Calculated properties

Crystal & Space group & System & Method & Lattice parameter a [Å] & c lattice constant [Å] & Theoretical density [g/cm^3] & Average nearest-neighbor distance [Å] & Shortest bond length from O to its first coordination sphere [Å] & Longest O–X distance (X = first-shell neighbor) [Å] \\
\hline
Cs2NaSbO4 & I-4 & at 0.5 GPa & HSE06 & 6.439 & 8.394 & 4.528 & 2.239 & 1.886 & 1.886 \\